With GGA-PBEsol, we obtain for a neutral Mg vacancy (site 3 of 3) in Sr2Mg4SnGe3 (P-4m2) (30-atom cell, from the pure elements) an E_f of 0.5 eV. With rSCAN, we obtain for a freestanding sheet of Hf2 S5 Se1 Sn1 an ionization energy of 6.7 eV. With r²SCAN+D3(BJ), we obtain for the point defect Bi_{Mo} (next to 5 S and 1 Te) in Mo2 S7 Te1 W2 (Pm, #6) (site fraction 1/4) a lattice constant a of 5.663 angstrom, a cell parameter along the b axis of 3.305 angstrom, a lattice constant c of 12.79 angstrom, an average distance from the dopant site to its 6 nearest neighbors of 2.714 angstrom and a per-atom volume change ΔV/V_0 of 5.343 %. Calculations on the (11-20) surface of BaMgBiH (P3m1) (9.6 Å film) with r2SCAN meta-GGA yield a γ_surf of 0.6 J/m². Calculations on Ge1 Nb1 Pt1 (P-6m2, #187) with GGA-PBEsol yield an electronic DOS in a window of about ±0.4 eV centered on the Fermi energy of 0.676 states/eV per atom. Calculations on Nb7 O12 Ta1 (R3, #146) with r2SCAN meta-GGA yield a hole effective mass (harmonic mean over directions) of 1.124 m_e and a formation energy referenced to the R-3 phases of Nb2O3 and Ta2O3 of -21.89 meV/atom. With WC, we obtain for the (100) surface of Co2N (Pnnm) (4.2 Å film) (remark: doubtful: it includes the strain energy of another functional's geometry) a γ_surf of 3.0 J/m². Calculations on Cu2 V1(101) (I4/mmm, #139) (film thickness 9.8 Å) with r2SCAN meta-GGA yield a computed E_gap of 0.0 eV. With vdW-DF-cx, we obtain for W2Ir3Zn (P4/mmm) (remark: doubtful) an electronic DOS in a window of about ±0.4 eV centered on the Fermi energy of 0.469 states/eV per atom. With r2SCAN meta-GGA, we obtain for the (11-20) surface of Mg4Pt2GaGe (P-6m2) (4.4 Å film) a nearest-neighbor distance averaged over all atoms of 2.603 angstrom, a geometric slab thickness excluding atomic radii of 2.568 angstrom and a minimum nearest-neighbour distance of 2.422 angstrom. With HISS, we obtain for Nb8 Ta1 Ti2(110) (C2/m, #12) (film thickness 8.6 Å) an electronic DOS in a window of about ±0.2 eV centered on the Fermi energy of 0.875 states/eV per atom. Calculations on N6 S1 Te2 Zr6 (P-31m, #162) with GGA-PBEsol yield a transverse elastic wave velocity in the polycrystal of 3.410 km/s and a θ_D from elastic constants of 452.0 K. Calculations on Ag1 B1 Rh4 Sc2 Zn1 (I4mm, #107) with r2SCAN meta-GGA yield a bulk modulus of 167 GPa. With rVV10, we obtain for a freestanding sheet of F1 Ti1 (R-3m, #166) (2-layer slab) a WF of 4.4 eV. With rev-vdW-DF2, we obtain for Mo3 Nb2 Ti1 (P4/mmm, #123) an electronic DOS in a window of about ±0.4 eV centered on the Fermi energy of 1.020 states/eV per atom. Calculations on Fe3Ni5 (Cmmm) with DFT-LDA (remark: doubtful: it includes the strain energy of another functional's geometry) yield an enthalpy of formation of 0.0 eV per atom. With HSE06 hybrid DFT, we obtain for the point defect V_{O}^{×} in C1 Cd1 F1 K1 O3 (P-6c2, #188) (42-atom simulation cell, with respect to the elemental phases) (remark: doubtful: it includes the strain energy of another functional's geometry) an E_f of 4.1 eV. Calculations on Hf2 N4 Sc3 (C2/m, #12) with r2SCAN meta-GGA yield a lattice constant a of 5.540 angstrom, a cell parameter along the b axis of 3.197 angstrom, a lattice constant c of 13.26 angstrom, a ρ of 7.825 g/cm³, a nearest-neighbor distance averaged over all atoms of 2.240 angstrom and an average distance between Hf and its 6 nearest neighbours of 2.253 angstrom. With r²SCAN+D3(BJ)-ATM, we obtain for Ir1 Pt1 Si1(110) (F-43m, #216) (film thickness 8.0 Å) (remark: doubtful: it includes the strain energy of another functional's geometry) a γ_surf of 2.5 J/m². With HISS+SOC, we obtain for Bi1 Br1 Sr4 Te2(100) (I4/mmm, #139) (film thickness 13.2 Å) a computed lowest direct bandgap of 1.485 eV. With PET-OMat-S (machine-learned potential), we obtain for the point defect V_{Mo}^{×} in I1 Mo3 Se3 (R-3, #148) (28-atom simulation cell, with respect to the elemental phases) an E_f of 2.1 eV. With DFT-LDA, we obtain for the point defect Tl_{Al} (next to 10 Al and 2 Si) in Al8 Si1 (I4/mmm, #139) (site fraction 1/64) (remark: doubtful: it includes the strain energy of another functional's geometry) a substitution energy E_sub of 1.3 eV. Calculations on Ba1 O6 Sr1 Zr2(100) (I-42m, #121) (film thickness 8.7 Å) with rigid-ion Morse (force field) yield a γ_surf of 2.0 J/m². Calculations on Mo4AlS8 (F-43m) with HISS yield a largest local spin magnetic moment μ_spin of 0.215 Bohr magnetons. With GGA-PBEsol, we obtain for Zr substituting for V in V2MoIr (Fm-3m) (1 in 16) an electronic DOS in a window of about ±0.4 eV centered on the Fermi energy of 1.100 states/eV per atom. With r²SCAN+SOC, we obtain for Ag1 Cs2 F6 Rh1 (Fm-3m, #225) (remark: doubtful: it includes the strain energy of another functional's geometry) an enthalpy of formation of -2.3 eV per atom. With GGA-PBEsol, we obtain for C1 Cr1 N1 Nb1 (R3m, #160) an electronic DOS in a window of about ±0.4 eV centered on the Fermi energy of 0.506 states/eV per atom, a degree of spin polarisation around E_F of 26.74 % and a largest local spin magnetic moment μ_spin of 1.737 Bohr magnetons. With r2SCAN meta-GGA, we obtain for As2 Ga3 P1(010) (Cmc21, #36) (film thickness 10.2 Å) a γ_surf of 0.6 J/m². Calculations on the point defect V_{O}^{×} (next to 2 H) in kieserite-type H2NiSeO5 (calculated in a cell of 36 atoms) with r2SCAN meta-GGA yield a threshold energy for strong absorption (10 per micrometer) of 4.372 eV, a reflectance R at λ = 589 nm of 9.958 %, an index of refraction n for 589 nm light of 1.922, an imaginary part of the refractive index at 589 nm of 0.001, an index of refraction n for 193 nm light of 1.830 and an imaginary part of the refractive index at 193 nm of 0.530. With HSE06 hybrid DFT, we obtain for Ga3 Ni2 Rh1 Zr3(10-10) (P-62m, #189) (film thickness 6.0 Å) a WF of 3.9 eV. Calculations on the point defect Fe_{Cu} (next to 3 In and 6 Y) in Cu1 In1 Y1 (P31m, #157) (site fraction 1/9) with r²SCAN+rVV10 yield a substitution energy E_sub of 1.1 eV. With optPBE-vdW, we obtain for a neutral Po vacancy (1-fold site) in PoS (P1) (24-atom cell, S-rich) (remark: doubtful: it includes the strain energy of another functional's geometry) an E_f of 1.2 eV.